We ran DFT (r2SCAN) on a Cd atom occupying an Al lattice site (site 4 of 4) in Al7N2As5 [Cm] (1 in 14) (remark: doubtful) and found that its M_tot per cell is 0.256 μB and its largest atomic spin magnetic moment is 0.044 μB.
When a Cd atom occupying a Na lattice site in Cs3Na3As2 [R-3m] (1 in 12) is calculated with r2SCAN+rVV10 (remark: doubtful), the M_tot per cell is 0.223 μB and the largest atomic spin magnetic moment is 0.005 μB.
We ran DFT (LDA) on a Sb atom occupying a Zn lattice site (next to 4 S) in Zn3S2Se [P31m] (16.7% Sb) (remark: doubtful: the cells may be in different spin or electronic states, so their differences needn't come from the stated change) and found that its M_tot per cell is 0.000 μB and its largest atomic spin magnetic moment is 0.000 μB.
We ran DFT-PBEsol on a neutral S antisite on the Br site in a sheet of ZrS2Br2 (30-atom cell) and found that its M_tot per cell is 1 μB and its largest atomic spin magnetic moment is 0.146 μB.
When a Te atom occupying an I lattice site (4-fold site) in RbMnI3 [P-1] (1 in 18) is calculated with DFT (r2SCAN), the M_tot per cell is 1 μB and the largest atomic spin magnetic moment is 4.487 μB.
We ran DFT-PBEsol on a neutral vacancy on the Sc sublattice (site 2 of 4) in Sc5Al3N8 [P2/m] (32-atom cell) (remark: doubtful) and found that its M_tot per cell is 0.136 μB and its largest atomic spin magnetic moment is 0.025 μB.
We ran r2SCAN+D3(BJ) on a P atom occupying a S lattice site (1-fold site) in BiSbOS2 [P4/nmm] (25% P) (remark: doubtful: the moment doesn't fit the electron count, so bands are partly filled on this k-mesh) and found that its M_tot per cell is 0.674 μB and its largest atomic spin magnetic moment is 0.301 μB.
When a neutral vacancy on the Ca sublattice (site 1 of 2) in Ca2ZrSnN4 [P2/m] (32-atom cell) is calculated with DFT-PBEsol (remark: doubtful: the moment doesn't fit the electron count, so bands are partly filled on this k-mesh), the M_tot per cell is 1.256 μB and the largest atomic spin magnetic moment is 0.128 μB.
When a P atom occupying a S lattice site (next to 4 Zn) in MgZn2S3 [P31m] (1 in 18) is calculated with DFT (r2SCAN), the M_tot per cell is 0.999 μB and the largest atomic spin magnetic moment is 0.216 μB.
We ran r2SCAN+rVV10 on a Nb atom occupying a Zn lattice site in trirutile zinc tantalate (1 in 4) and found that its M_tot per cell is 2.906 μB and its largest atomic spin magnetic moment is 1.129 μB.
When a neutral vacancy on the In sublattice (site 1 of 2) in In4GaAlN6 [P3] (36-atom cell) is calculated with DFT (r2SCAN), the M_tot per cell is 3 μB and the largest atomic spin magnetic moment is 0.657 μB.
We ran r2SCAN+rVV10 on a neutral vanadium antisite on the In site (site 2 of 2) in VIn2AlO6 [R3] (40-atom cell) and found that its M_tot per cell is 10 μB and its largest atomic spin magnetic moment is 1.667 μB.
When a neutral vacancy on the In sublattice (site 4 of 4) in In4S3Se3 [Cm] (30-atom cell) is calculated with DFT (LDA), the M_tot per cell is 1 μB and the largest atomic spin magnetic moment is 0.485 μB.
When a Ti atom occupying a Sc lattice site (4-fold site) in Sc2ZnO4 [R3m] (1 in 8) is calculated with DFT (r2SCAN), the M_tot per cell is 1 μB and the largest atomic spin magnetic moment is 0.694 μB.
We ran MS0 on a Pt atom occupying a B lattice site in AgBC4N4 (silver tetracyanoborate) [P-43m] (1 in 4) and found that its M_tot per cell is 1 μB and its largest atomic spin magnetic moment is 0.150 μB.
When a C atom occupying an O lattice site in Ba2LaRuO6 [R-3] (1 in 18) is calculated with DFT-PBEsol (remark: not the ground state), the M_tot per cell is 6.965 μB and the largest atomic spin magnetic moment is 1.649 μB.
When Li substituting for Na (site 1 of 2) in Na2MnSiO4 [Pc] (1 in 8) is calculated with DFT (r2SCAN), the M_tot per cell is 20 μB and the largest atomic spin magnetic moment is 4.188 μB.
When a neutral vacancy on the Zn sublattice (site 1 of 2) in MgZnO2 [C222] (24-atom cell) is calculated with LAK, the M_tot per cell is 2 μB and the largest atomic spin magnetic moment is 0.427 μB.
When a neutral P interstitial in KNa2P [Pmmn] (32-atom cell) is calculated with DFT (r2SCAN), the M_tot per cell is 1 μB and the largest atomic spin magnetic moment is 0.203 μB.
We ran DFT-PBEsol on a neutral vacancy on the Cr sublattice in Zn2Cr3GaSe8 [R-3m] (28-atom cell) (remark: not the ground state; doubtful: the moment doesn't fit the electron count, so bands are partly filled on this k-mesh) and found that its M_tot per cell is 12.7 μB and its largest atomic spin magnetic moment is 2.834 μB.
We ran TASK on a neutral vacancy on the Sn sublattice in CdAl2SnO6 [R3] (40-atom cell) and found that its M_tot per cell is 4 μB and its largest atomic spin magnetic moment is 0.595 μB.
We ran TASK on a neutral vacancy on the Cl sublattice (2-fold site) in KMgCl3 (potassium magnesium trichloride) [P4/mbm] (40-atom cell) and found that its M_tot per cell is 1 μB and its largest atomic spin magnetic moment is 0.033 μB.
We ran DFT (r2SCAN) on a Ti atom occupying an In lattice site in InGaAl2P4 [Amm2] (1 in 4) and found that its M_tot per cell is 1 μB and its largest atomic spin magnetic moment is 0.791 μB.
When Cl substituting for S (site 1 of 2) in ZrS2 [P63mc] (1 in 16) is calculated with rVV10 (remark: doubtful), the M_tot per cell is 0.297 μB and the largest atomic spin magnetic moment is 0.044 μB.
When an Y atom occupying a Mo lattice site (site 2 of 2) in beta′-molybdic oxide (1 in 8) is calculated with hybrid DFT (HSE06) (remark: doubtful), the M_tot per cell is 3 μB.
We ran rVV10 on a N atom occupying an O lattice site (2-fold site) in CuSO3 [C2/m] (1 in 18) and found that its M_tot per cell is 1 μB and its largest atomic spin magnetic moment is 0.511 μB.
We ran DFT (r2SCAN) on a neutral Ba vacancy (14-fold site) in Ba2Ca2PBiO [I4mm] (35-atom cell) (remark: doubtful: the moment doesn't fit the electron count, so bands are partly filled on this k-mesh) and found that its M_tot per cell is 1 μB and its largest atomic spin magnetic moment is 0.283 μB.
When a Se atom occupying a Bi lattice site in Sr3Bi2 (tristrontium dibismuthide) [R-3c] (1 in 12) is calculated with DFT (r2SCAN) (remark: doubtful: the moment doesn't fit the electron count, so bands are partly filled on this k-mesh), the M_tot per cell is 0.778 μB and the largest atomic spin magnetic moment is 0.030 μB.
We ran r2SCAN+D3(BJ) on a Pb atom occupying an Al lattice site (next to 1 In and 3 Se) in InGa2AlSe4 [P3m1] (1 in 6) (remark: doubtful) and found that its M_tot per cell is 0.125 μB and its largest atomic spin magnetic moment is 0.017 μB.
We ran SOGGA11 on a Cu atom occupying a Mn lattice site in MnRh2S4 [I4_1/amd] (1 in 4) and found that its M_tot per cell is 4 μB and its largest atomic spin magnetic moment is 3.894 μB.
We ran DFT-PBEsol on a neutral vacancy on the Cl sublattice (4-fold site) in CsPb2Cl5 [Immm] (32-atom cell) and found that its M_tot per cell is 1 μB and its largest atomic spin magnetic moment is 0.144 μB.
When Ge substituting for In (site 1 of 2) in ScInO3 [R3] (1 in 8) is calculated with SCAN+rVV10 (remark: doubtful), the M_tot per cell is 0.407 μB and the largest atomic spin magnetic moment is 0.031 μB.